Formula, Case, Functional, Remark, Result
dissociation of an isolated Te(CF3)Cl molecule into Te(CF3) and Cl⁻ upon capture of a free electron, -, CCSD(T)//ωB97X-D3(BJ), not checked against measurements, thermochemical threshold at 0 K -1.00 eV
the intermediate in the aqueous cleavage of the Ge-H bond of GeH(GeH3)2-H (a cluster model of germanium) by OH⁻, "no further explicit waters, etchant at 1 mol/L, direct path with no adduct; at this point: with the bond broken and a new group on the center", B3LYP-D4/C-PCM, -, Ge(central)–H(leaving) bond length 3.463 Å; new Ge–O bond length 1.820 Å; new bond–leaving group bond angle 41 °
gaseous CuF2, name: copper difluoride, CCSD(T)//ωB97X-D3(BJ), not checked against measurements, vertical electron affinity (VEA) 3.39 eV; adiabatic electron affinity 3.42 eV; negative-ion vertical detachment energy 3.68 eV
Al(CH3CH(CH2)CH3)2I(ads) on aluminum/scandium-terminated Al3Sc(111), -, rev-vdW-DF2, "this method missed its lab check on binding energies; an adsorbate has partly split; some starts fell apart, so it may be short-lived", "adsorption Gibbs free energy ΔG_ads(T, p) at T = 200 °C and p = 10 Pa, harmonic approximation -0.60 eV; adsorption Gibbs free energy ΔG_ads(T, p) at T = 300 °C and p = 10 Pa, harmonic approximation -0.30 eV; adsorption Gibbs free energy ΔG_ads(T, p) at T = 400 °C and p = 10 Pa, harmonic approximation 0.00 eV"
reactant complex of the gas-phase reaction Si(CH3)2(N(CH3)2)2 + Si(OH)2(OSiH3)2 → Si(CH3)2(N(CH3)2)(OSi(OH)(OSiH3)2) + HN(CH3)2, singlet; second reactant: a molecular model of a geminal silanol; surface modeled: silica, PW6B95-D3(BJ)//ωB97X-D3(BJ), not checked against measurements, enthalpy change from the free reactants at 298 K -45.5 kJ/mol
"O-deficient Sc-doped monoclinic HfO2 (P21/c), 6.25% of cations replaced by Sc, 1.56% of O sites vacant to balance the dopant and 3.12% more vacant and uncompensated", "zero external stress, random alloy modelled by one Hf30Sc2O61 SQS", HSE06 on r²SCAN+rVV10 geometries, not checked against measurements, computed band gap (counting any defect levels) 1.60 eV
AlN(0001) surface (3/4 ML NH2 + 1/4 ML NH3 atop Al) bearing N-MoO2Cl* formed from N-H* and MoO2Cl2 with release of HCl, "H2 adsorbed, surface cell area 1.00 nm², p = 10 Pa", transition-state theory on HSE06-D3(BJ)//r²SCAN+rVV10, not checked against measurements; the polar slab has an unscreened field; the precursor's own reaction is doubtful; the reference surface relaxed to a lower form, "common logarithm of the fraction of sites occupied by the intact molecule at equilibrium at 250 °C, disregarding reactions -7.2"
clean (100) surface of tungsten, "one impact of a neutral 15 eV He atom, incident along the normal, on a line that passes 1.63 Å from W at the top and 1.06 Å from W 1.5 Å below the top, slab at 0 K, at the moment of the greatest force on the projectile", PBEsol on r²SCAN geometries, "not checked against measurements; one trajectory, not a mean", system potential energy measured from that of the unperturbed target and the free projectile 12.46 eV
bare Cu(111), "reaction [C2H5O]* + Hf(MeCp)2Me(OMe) → Me* + [C2H5O]Hf(MeCp)2(OMe) (Hf(MeCp)2Me(OMe) = methoxo(methyl)bis(methylcyclopentadienyl)hafnium) at a full inhibitor layer of ethanol (bound by EtOH → C2H5O* + ½ H2; 4.7 per nm²), less one molecule per cell,, 1.48 nm² cell, gas at 10 Pa", transition-state theory on r²SCAN+rVV10, not checked against measurements; with estimated vibrations, "Arrhenius desorption energy E_des of the gaseous product, T = 250 °C 0.88 eV; log10 of the prefactor of desorption of the gaseous product in s⁻¹ at 250 °C 20.1; log10 of the rate coefficient for desorption of the gaseous product in s⁻¹ at 250 °C 11.5"
clean molybdenum (110) surface, "reaction Mo(NMe2)4 → Mo(NMe2)3* + NMe2* (Mo(NMe2)4 = tetrakis(dimethylamido)molybdenum) at a full inhibitor layer of aniline (bound by aniline → C6H6N* + ½ H2; 2.6 per nm²), surface cell area 1.54 nm², p = 10 Pa", transition-state theory on r²SCAN+rVV10, "not checked against measurements; a structure isn't fully relaxed; from a constrained structure, not a true saddle; the final products' energy is unknown; with estimated vibrations", "log10 of the net turnover frequency in s⁻¹ at 150 °C, neglecting competing reactions -48.1; log10 of the net turnover frequency in s⁻¹ at 250 °C, neglecting competing reactions -40.0; log10 of the net turnover frequency in s⁻¹ at 350 °C, neglecting competing reactions -34.4"
amorphous HfO2 with a surface fluorine density of 6.7 nm⁻², "intact adsorbed SiMe3(NMe2), coverage = 0.84/nm2", r²SCAN on r²SCAN+rVV10 geometries, "one small patch, and a learned potential made the glass; the surface is metastable, as it has a lower form", vacuum level with the adsorbate relative to that of the adsorbate-free surface -0.88 eV
gas-phase dissociative electron attachment e⁻ + GaMe(OH)2 → GaMe(OH)⁻ + OH, -, r²SCAN-D4//ωB97X-D3(BJ), not checked against measurements, thermochemical threshold at 0 K 3.08 eV